C15 Co2Hf (Fd-3m) by r2SCANh -> Hf spin moment 0.41 Bohr magnetons, Co spin moment 1.55 Bohr magnetons
C14 HfMn2 (P63/mmc) by RPBE -> Hf spin moment 0.03 Bohr magnetons, Mn spin moment 1.55 Bohr magnetons
CsCl-type CoHf by optB86b-vdW -> Hf spin moment 0.00 Bohr magnetons, Co spin moment 0.00 Bohr magnetons
C15 HfZn2 by r2SCAN0 -> Hf spin moment 0.70 Bohr magnetons